{"compound": "Cd3Be2Se2Te3", "space_group": "R3m", "method": "DFT (r2SCAN)", "electron effective mass m* [m_e]": 0.16}
{"compound": "MgPbP2", "space_group": "I-42d", "method": "DFT (LDA)", "electron effective mass m* [m_e]": 0.06}
{"compound": "KBrI2", "space_group": "P6_3/mmc", "method": "DFT (LDA)", "electron effective mass m* [m_e]": 0.62}
{"compound": "AlFeB2O6", "space_group": "R-3", "method": "PBEsol+SOC", "remark": "not the ground state; doubtful", "electron effective mass m* [m_e]": 6.61}